## MgNb2Ir3 in #123
mBEEF results
energy of formation: -0.54 eV/atom

## ScIn2AlN4 in R-3m, +2.4% biaxial strain in the (0001) plane
OFR2 results
energy relative to the unstrained cell: 17.48 meV/atom
mean in-plane stress, positive in tension: 10.18 GPa

## Rb4ZnP2 in #166
HSE06 results
remark: without LO-TO splitting
top optical phonon: 405 cm-1

## rhombohedral perovskite potassium metaniobate, +3% shear strain between [11-20] and [1-100]
PBEsol results
lowest optical phonon at the zone centre (negative if imaginary): 145.7 cm⁻¹
mean electronic relative permittivity: 5.522
long-wavelength refractive index (mean over directions): 2.350
experiment: unstrained KNbO3 (Amm2): electronic permittivity = 4.69, refractive index = 2.33 (at 633 nm)

## VCo3Al2 in #123
r2SCAN results
energy of formation: -0.42 eV/atom

## Cd3Mg2S5 in #160
PBEsol results
remark: doubtful
mean lattice thermal conductivity at 300 K: 8.545 W/(m K)
lattice thermal conductivity across the c axis at 300 K: 10.35 W/(m K)
lattice thermal conductivity along the c axis at 300 K: 4.925 W/(m K)
mean lattice thermal conductivity at 300 K with a single isotope of each element: 8.820 W/(m K)

## Hf2ZrNbN4 in #156
MACE-MPA-0 (machine-learned potential) results
elastic constant C44: 142.5 GPa
Poisson's ratio (Hill average): 0.265
longitudinal speed of sound in a polycrystal: 6.831 km/s
transverse speed of sound in a polycrystal: 3.864 km/s
elastic Debye temperature: 566.5 K

## CsIrS2 in #166
PBEsol results
remark: without LO-TO splitting
top optical phonon: 337 cm-1

## molybdenum dinitride in #194, +2.4% uniaxial strain along [11-20]
PET-OMAD-S (machine-learned potential) results
mean lattice thermal conductivity at 300 K: 90.80 W/(m K)
lattice thermal conductivity across the c axis at 300 K: 83.87 W/(m K)
lattice thermal conductivity along the c axis at 300 K: 104.7 W/(m K)
mean lattice thermal conductivity at 300 K with a single isotope of each element: 122.3 W/(m K)

## AuCu5 in #189
LDA results
density of states within about 0.2 eV of the Fermi level: 0.305 states/eV per atom

## RbKCa2P2 in #99
PBEsol results
volume: 31.1 Å³/atom

## CdZnSeTe in #156
PET-MAD-S 1.6 (machine-learned potential) results
remark: without LO-TO splitting
top optical phonon: 219 cm-1

## NiPtAl2 in #123, +1.6% uniaxial strain along [001], other dimensions held
rVV10 results
lowest optical phonon at the zone centre (negative if imaginary): 85.57 cm⁻¹

## RaAlInBr6 in R3
B1WC results
remark: doubtful: it includes the strain energy of another functional's geometry
energy of mixing from RaIn2Br6 and RaAl2Br6 in the R3 structure: -11.31 meV/atom

## titanium(II) oxide in #189, -0.8% biaxial strain in the (10-10) plane
r2SCAN results
density of states within about 0.2 eV of the Fermi level: 0.107 states/eV per atom
energy relative to the unstrained cell: 1.985 meV/atom
mean in-plane stress, positive in tension: -3.832 GPa

## Mg4AuTl in #97
r2SCAN results
remark: without LO-TO splitting
top optical phonon: 254 cm-1

## HfPtAg in #107
MACE-MPA-0 (machine-learned potential) results
energy of formation: -0.67 eV/atom

## Al5AsSb4 in #8
PET-MAD-S 1.6+D3(BJ) (machine-learned potential) results
remark: without LO-TO splitting
top optical phonon: 344 cm-1

## Cd3STe2 in Imm2, -1% biaxial strain in the (001) plane
HSE06 results
lattice constant a: 4.433 Å
lattice constant b: 13.33 Å
lattice constant c: 6.398 Å
density: 5.485 g/cm³
mean distance to the nearest neighbour: 2.646 Å
shortest distance from Te to its first shell of neighbours: 2.814 Å

## BaTaNbO6 in #8, +0.75% uniaxial strain along [001]
PBEsol results
volume: 15.6 Å³/atom

## TaRhNiAu in #119
HSE12s results
volume: 14.4 Å³/atom

## CuC2N2Se2 in #2
r2SCAN+D4 results
net moment: 0.14 μB/atom

## Ga2Al2N3P in Cmm2, +0.5% biaxial strain in the (001) plane
PBEsol results
lowest optical phonon at the zone centre (negative if imaginary): 147.7 cm⁻¹

## orthorhombic LaYO3 in Pnma
r2SCAN+rVV10 results
volume: 15.1 Å³/atom

## chalcopyrite zinc silicon diarsenide
PBEsol+D3(BJ) results
volume: 20.8 Å³/atom

## Ni3Si2 in #166
PBEsol results
volume: 11.9 Å³/atom

## K3AuSe2 in #167
PBEsol results
lowest optical phonon at the zone centre (negative if imaginary): 47.15 cm⁻¹
mean electronic relative permittivity: 3.877
long-wavelength refractive index (mean over directions): 1.969
birefringence (extraordinary less ordinary index): 0.425

## magnesium metasilicate in #12
r2SCAN results
lowest optical phonon at the zone centre (negative if imaginary): 157.3 cm⁻¹
mean lattice thermal conductivity at 300 K: 30.41 W/(m K)
mean lattice thermal conductivity at 300 K with a single isotope of each element: 31.12 W/(m K)
experiment: MgSiO3 (enstatite, Pbca): thermal conductivity = 4.34 W/(m K) (293 K)

## HfW in #129
HSE06 results
density of states within about 0.2 eV of the Fermi level: 1.059 states/eV per atom
mean Fermi velocity: 3.478 10⁵ m/s

## V3Mn in #65
PET-OMat-S (machine-learned potential) results
remark: without LO-TO splitting
top optical phonon: 267 cm-1

## AgBGeO4 in #82
r2SCAN results
remark: doubtful
hole mass (harmonic mean over directions): 2.163 m_e

## AgHg2I5 in P1
PBEsol results
mean electronic relative permittivity: 5.559
long-wavelength refractive index (mean over directions): 2.358